DFT results

We ran PET-MAD-S 1.6 (machine-learned potential) on lead titanium fluoride (PbTiF₆) in No. 225 and found that its volume is 20.4 Å³ per atom.

We ran DFT-PBEsol on indium aluminum telluride (InAlTe₂) in No. 62 and found that its lowest optical phonon at the zone centre (negative if imaginary) is 20.09 cm⁻¹.

When AgTlTe in P4/nmm is calculated with DFT-PBEsol (remark: doubtful), the static dielectric constant is 31.5.

When intermetallic LiRuPdIn in No. 216 is calculated with DFT-PBEsol, the elastic constant C44 is 70.65 GPa, the Poisson's ratio (Hill average) is 0.343, the longitudinal speed of sound in a polycrystal is 4.655 km/s, the transverse speed of sound in a polycrystal is 2.274 km/s and the elastic Debye temperature is 309.4 K.